First-principles data

| formula | method | remark | result |
|---|---|---|---|
| amorphous SiO$_{2}$/HfO$_{2}$ stack with an oxide layer whose cations are 50% protactinium and 50% tantalum | DFT (r2SCAN) | a learned potential made the glass | ΔV$_{th}$ -0.125 V; thickness added by the inserted layer 3.33 Å; energy relative to the crystalline oxide, normalised per cation 0.191 eV |
| cubic AuZn(110)/hexagonal SrPd$_{5}$(10-10) | r²SCAN+rVV10 | - | interfacial work of separation 3.12 J/m2; d$_{min}$ (film–substrate) 2.39 Å; contact potential -0.413 eV |